Task: estimate the PBEsol result for SrPbSn₂O₆ [R3, No. 146] (-0.8% [0001] uniaxial strain) (remark: without LO-TO splitting).
Answer: highest phonon wavenumber at q = 0 (without LO–TO splitting) 585 cm⁻¹

Task: estimate the r2SCAN result for BaTlO₆I [P312, No. 149] (remark: without LO-TO splitting).
Answer: highest phonon wavenumber at q = 0 (without LO–TO splitting) 687 cm⁻¹

Q: What does r²SCAN+rVV10 give for ordered Sn₀.₂₅Ge₀.₇₅O [P1, No. 1] (+1.5% (001) biaxial strain) (remark: without LO-TO splitting)?
A: The highest phonon wavenumber at q = 0 (without LO–TO splitting) is 590 cm⁻¹.

Task: estimate the rVV10 result for BiSb₃STe₅ [Pm, No. 6] (remark: without LO-TO splitting).
Answer: highest phonon wavenumber at q = 0 (without LO–TO splitting) 165 cm⁻¹

Task: estimate the PBEsol result for Ge₇C [Amm2, No. 38] (-1.6% (001) biaxial strain) (remark: without LO-TO splitting).
Answer: highest phonon wavenumber at q = 0 (without LO–TO splitting) 536 cm⁻¹

Q: What does HSE06 give for Ba2CuZn [R3m] (at 1.5 GPa) (remark: without LO-TO splitting)?
A: The highest phonon wavenumber at q = 0 (without LO–TO splitting) is 153 cm⁻¹.

Q: What does PBEsol+U give for Cs2VMnF6 [Fm-3m] (remark: without LO-TO splitting)?
A: The highest phonon wavenumber at q = 0 (without LO–TO splitting) is 448 cm⁻¹.

Task: estimate the PBEsol result for TlTaF₆ [R-3m, No. 166] (remark: without LO-TO splitting).
Answer: highest phonon wavenumber at q = 0 (without LO–TO splitting) 678 cm⁻¹

Task: estimate the PBEsol result for MgCdPb₂As₄ [I-4, No. 82] (remark: without LO-TO splitting).
Answer: highest phonon wavenumber at q = 0 (without LO–TO splitting) 284 cm⁻¹

Task: estimate the PBEsol result for HfZrTiN₃ [P6₃mc, No. 186] (remark: without LO-TO splitting).
Answer: highest phonon wavenumber at q = 0 (without LO–TO splitting) 672 cm⁻¹

Task: estimate the PET-OMat-S (machine-learned potential) result for MoPt₃ [Pm-3m, No. 221] (keeping the CrPt₃ lattice) (remark: without LO-TO splitting).
Answer: highest phonon wavenumber at q = 0 (without LO–TO splitting) 180 cm⁻¹

Q: What does PBEsol give for Sr₃AlO [Pm-3m, No. 221] (keeping the Sr₃InO lattice) (remark: without LO-TO splitting)?
A: The highest phonon wavenumber at q = 0 (without LO–TO splitting) is 221 cm⁻¹.